LiPN2 in I-42d, temperature: 300, doping: 19 | DFT-r2SCAN | Fermi surface complexity factor at a hole concentration of 10¹⁹ cm⁻³ and 300 K 4.1 | maximum p-type power factor at 300 K (τ = 10 fs) 21.4 μW/(cm K²) | p-type PF_max (best axis, 300 K, τ = 10 fs) 27.5 μW/(cm K²) | p-type PF_best/PF_worst at 300 K and the optimal doping for the best axis 1.5